First-principles data

| formula | case | theory | height gained by the chlorine atom after 13.19 fs [Å] | height gained by the chlorine atom after 25.17 fs [Å] | height gained by the chlorine atom after 43.24 fs [Å] | height gained by the chlorine atom after 66.26 fs [Å] | height gained by the chlorine atom after 94.08 fs [Å] |
|---|---|---|---|---|---|---|---|
| Si0.5Ge0.5(100)-(2×1), with one H on each dimer atom, then modified (H replaced by Cl: 6.5 per nm²) | recoil ejection of Cl from the surface, kick along the outward normal to the Cl atom, which has 1 Cl-Ge bond to the surface and is outermost, 1.22 nm² cell at 0 K, one trajectory after a recoil of 4.014 eV | r2SCAN molecular dynamics | 0.58 | 1.02 | 1.55 | 2.05 | 2.53 |